| Compound | Symmetry | Case | Theory | Remark | Result |
|---|---|---|---|---|---|
| gaseous Mo(PH3) | - | name: (phosphine)molybdenum | B2GP-PLYP-D3(BJ)//ωB97X-D3(BJ) | not checked against measurements; a species has a lower, rearranged form | vertical ionization energy 5.51 eV; adiabatic ionization energy 5.46 eV; vertical electron affinity 0.27 eV |
| Ru(0001), with a quarter layer of O in hcp hollows (2×2) | - | Cl atom (in Cl2Ge; bonded to Ge, and to Ru of the surface) of reacted GeCl4 (split into Cl2Ge (on O and Ru) and 2 × Cl (on Ru)), coverage 0.99 per nm² | RPBE ΔSCF on r2SCAN+rVV10 geometries | its lab check passed, but had no case like this; other products may be lower | core-level Cl 2p3/2 binding energy (from the Fermi level, calibrated to one measured line) 198.22 eV |
| the gas-phase ligand exchange BCl3 + SiH2I2 → BCl2I + SiH2ClI | - | - | r2SCAN-D4//ωB97X-D3(BJ) | not checked against measurements | activation enthalpy at 298 K (from separated reactants, singlet path) 118.0 kJ/mol |
| fluorinated β-Ga₂O₃(010), θ(F) = 11.6 nm⁻² | - | ligand transfer F* + TiCl4 → Cl* + TiFCl3, which hands Cl to a top Ga atom (originally bonded to 3 F and 2 O), surface area of 1.37 nm² per cell | HSE06-D3(BJ)//r2SCAN+rVV10 | r2SCAN+rVV10 missed its lab check on barriers; a higher saddle may lie on the way; a lower path may exist; the saddle may be that of another motion; the surface is metastable, as it has a lower form | activation barrier (from the adsorbed state) 0.41 eV; transition-state energy (relative to the separated reactants) -1.06 eV; reverse barrier (from the adsorbed products) 0.83 eV; overall barrier (largest rise from any state to a later one, desorption included) 1.22 eV |
| CoSi2 | Fm-3m | Mo on Si's site | r2SCAN + defect scattering theory | not checked against measurements | residual resistivity in the dilute limit 13.9 μΩ cm per at.% |
| AlN(0001) with 75% of the surface Al atoms terminated by NH₂ and 25% by NH₃, after replacement of 3.0 NH₂/nm² with Cl | - | surface area of 1.00 nm² per cell | rev-vdW-DF2//r2SCAN+rVV10 | the polar slab has an unscreened field | shift of the vacuum level from the unmodified surface (against the potential deep in the slab) 0.92 eV |
| r-TiO₂ (rutile phase) | - | (101) film strained 25% of the way to the lattice of WO2, space group P1, the ideal rutile cell's axes, single domain at 0 K and fixed strain | r2SCAN+rVV10 with PBEsol's Born charges and ε∞ | this method missed its lab check; its symmetry isn't settled; undoped rutile TiO2 comes out much too soft | permittivity between fields of ±1 MV/cm (normal to the film) 317; polarization induced by 1 MV/cm (normal to the film, in the stiffer sense) 27.91 μC/cm²; energy density stored at 1 MV/cm (normal to the film, in the stiffer sense) 12.21 J/cm³ |
| bare TiO₂(101) (anatase) | - | reaction Hf(NMe2)3* → Hf(NMe2)2* + NMe2* (further dissociation; following Hf(NMe2)4 → Hf(NMe2)3* + NMe2*; the grafted Hf is bonded to three O of the surface), A = 1.16 nm² per surface cell | RPBE//r2SCAN+rVV10 | not checked against measurements | reaction energy 0.38 eV |
| amorphous InGaZnO₄ with a low mass density of 5.24 g cm⁻³ | - | O atom (bonded to 2 In, 1 Ga and 1 Zn at 1.87 to 2.27 Å), defect-free, melt-quenched sample 4 | LAK on r2SCAN geometries | such values missed their lab check; a learned potential made the glass | quadrupole coupling C_Q of ¹⁷O -2.92 MHz |
| NEt3 adsorbed on TiN(111), with a full layer of O in the places of the next N, and H on one O in three | - | coverage 1.08 per nm², intact | vdW-DF2 | not checked against measurements; an idealized termination; at best metastable, as a reacted form is lower in r2SCAN+rVV10 | adsorption energy (negative if bound) -0.53 eV |
| rs-MgO (16-f.u. supercell, 3 Mg replaced with Be) | - | lowest-energy arrangement identified, zero stress, space group Cm (No. 8) | DD-PBE0 on r2SCAN+rVV10 geometries | not checked against measurements | theoretical band gap 7.77 eV |
| fluorinated wz-ZnO(101̄0) (11.9 F/nm²) with adsorbed AlCl₃ | - | coverage 0.75 per nm², reacted: split into AlCl2 (on F and O) and Cl (on Zn), 1 Al-Cl bond opened | RPBE-D3//r2SCAN+rVV10 | not checked against measurements; counts from the monomer, though the vapour can be largely dimers; the surface is metastable, as it has a lower form; other products may be lower | reactive adsorption energy from the gas (negative if exothermic) -1.92 eV |
| GaN (gallium nitride) | P6₃mc | ordered Al-for-Ga substitution (1 per 2 Ga sites), wurtzite, charge-neutral GaAlN₂ cell, space group P3m1, Al occupying entire (0001) planes, (101̄0)[1̄21̄0] shear with all other stress components relaxed | RPBE | - | true shear stress (at 21% shear strain) 17.7 GPa; true shear stress (at 24.5% shear strain) 18.6 GPa; true shear stress (at 26.3% shear strain) 18.7 GPa; true shear stress (at 28% shear strain) 18.6 GPa; true shear stress (at 29.8% shear strain) 18.3 GPa; true shear stress (at 31.5% shear strain) 17.5 GPa |
| bare W(110) | - | reaction Hf(NEtMe)4 → C12H31HfN4* + H* (by C-H scission; Hf(NEtMe)4 = tetrakis(ethylmethylamido)hafnium) at a full inhibitor layer of acetylacetone (enol) (bound by Hacac → C5H7O2* + ½ H2; 2.7 per nm²), 1.48 nm² cell | r2SCAN+rVV10 | - | Bader charge of the reacting W atom at the transition state 0.16 e; Bader charge of the reacting C atom at the transition state 0.48 e; Bader charge of the reacting H atom at the transition state -0.30 e |
| bare Si(100) slab with p(2×2) dimer buckling | - | C atom (in C6H7; bonded to 3 H and C) of reacted Pt(MeCp)Me3 (split into C8H13Pt (on Si) and CH3 (on Si)), adsorbate coverage of 0.85 per nm² | r2SCAN ΔSCF on r2SCAN+rVV10 geometries | its lab check passed, but had no case like this; other products may be lower | core-level C 1s binding energy (from the vacuum level of the adsorbate-free surface, calibrated to one measured line) 290.11 eV |
| amorphous In₂O₃ | - | In atom (bonded to 5 O; 3.16 Å from the defect) at an O vacancy (charge +2; the missing O was bonded to 3 In; nearest metals In at 2.5 Å, In at 2.9 Å, In at 3.2 Å, In at 3.6 Å and In at 3.8 Å) | r²SCAN | not checked against measurements; a learned potential made the glass; includes a lasting rearrangement of the glass; without the cell's charged background, about 0.2 eV higher per unit of positive charge; with the core hole its sign may differ | initial-state In 1s binding-energy shift (relative to its element's mean in the defect-free film) -0.15 eV; initial-state In 1s binding-energy shift (relative to the same atom without the defect) -0.18 eV |